[DFT-PBEsol] Cu2 La1 Mg2 [I4/mmm]: calculated E_gap = 0.00 eV
[DD-PBE0] Cl1 S1 Y1 [Pmmn]: calculated E_gap = 4.64 eV
[optB86b-vdW] As1 Bi3 Hg2 Sn2 [C2]: calculated E_gap = 0.00 eV
[DFT-HSE06] Au1 Cr1 Se4 [P2/m]: calculated E_gap = 0.60 eV
[DFT-r2SCAN] In1 Pd2 Sr1 [P6_3/mmc], +1% uniaxial strain parallel to [11-20]: calculated E_gap = 0.00 eV
[DFT-PBEsol] Al1 In1 O3 [P2_1/m]: calculated E_gap = 2.48 eV
[HSE12] Cd3 Mg1 O4 [P-43m], +1.5% uniaxial strain parallel to [110]: calculated E_gap = 2.23 eV
[DFT-r2SCAN] Al1 Ge1 Re1 [P4/nmm], fixed ReAlSi cell: calculated E_gap = 0.35 eV